Simulation summary

When Ca2Ru3O8 [C2/m, No. 12] is calculated with r2SCAN shifted to the HSE06 gap, the long-wavelength index of refraction is 2.54, the high-frequency dielectric constant is 6.46, the refractive index n (λ = 589 nm) is 4.18, the birefringence Δn at long wavelengths is 0.607, the 589 nm birefringence is 3.691 and the direct absorption edge (α = 1 μm⁻¹) is 1.86 eV.

We ran r2SCAN on Pt5InSn [P4/mmm, No. 123] and found that its Pt 5d orbital occupancy per atom is 9.0, its mean energy of the filled platinum 5d states measured from the Fermi level is -2.96 eV, its In 5s orbital occupancy per atom is 1.1, its mean energy of the filled indium 5s states measured from the Fermi level is -6.65 eV, its In 5p orbital occupancy per atom is 2.1 and its mean energy of the filled indium 5p states measured from the Fermi level is -4.66 eV.

When K3Nd3PaS8 [R-3m, No. 166] is calculated with r2SCAN+rVV10, the Pa site magnetic moment without 4f moments is 0.90 Bohr magnetons.

We ran HSE06 on Tl3Bi2CrS6 [C2/m] and found that its calculated lowest direct bandgap is 1.40 eV.

When EuZnGe [P63/mmc] is calculated with HSE06, the calculated band gap is 0.0 eV.

When SrCa2LaIn4 [R-3m, No. 166] is calculated with r2SCAN, the nearest-neighbour bond length d(La–In) is 3.36 Å, the nearest-neighbour bond length d(Ca–In) is 3.37 Å and the nearest-neighbour bond length d(Sr–In) is 3.41 Å.

When AcHBr2 [P63/mmc] is calculated with r2SCAN+rVV10 shifted to the HSE06 gap, the refractive index perpendicular to the c axis at 589 nm is 2.03 and the refractive index along the c axis at 589 nm is 1.95.

When C15H19NO2S [P-1, No. 2] is calculated with r2SCAN with spin–orbit coupling, the spin-splitting energy ΔE (VB) is 0.00 meV, the coefficient α of the SOC-induced valence-band spin splitting is 0.00 eV Å, the conduction band spin-splitting energy is 0.00 meV and the spin-splitting coefficient α_CB is 0.00 eV Å.

We ran r2SCAN+rVV10 on C21H14N2O3 [P21, No. 4] and found that its V/N is 10 Å³ per atom.

We ran r2SCAN on Sc2MgGa3 [Fmmm] and found that its ε_2^inter(0.5 eV) is 47, its ε_2^inter(0.75 eV) is 33, its ε_2^inter(1 eV) is 33, its ε_2^inter(1.25 eV) is 26, its ε_2^inter(1.5 eV) is 24 and its ε_2^inter(2 eV) is 22.

When Pd5Au6 [Cmmm, No. 65] is calculated with r2SCAN, the density of states at the Fermi level is 0.55 per eV per atom.

We ran r2SCAN on Li3YbSb2 [P-3m1, No. 164] and found that its calculated band gap is 0.0 eV.

We ran r2SCAN on Zr2Ta3Ru [P63/mmc, No. 194] and found that its E_form is -0.3 eV/atom.

When Ca2MnTiO6 [P21/c] is calculated with r2SCAN+U, the compression modulus is 194 GPa.

When KLuBeF6 [P21/m, No. 11] is calculated with r2SCAN, the mean K Bader volume is 18.6 Å3, the mean Lu Bader volume is 11.1 Å3, the mean Be Bader volume is 1.3 Å3 and the mean F Bader volume is 13.9 Å3.

We ran r2SCAN+rVV10 on CsInSb [C2/m, No. 12] and found that its average Bader charge of Cs is 0.69 e, its average Bader charge of In is 0.23 e and its average Bader charge of Sb is -0.92 e.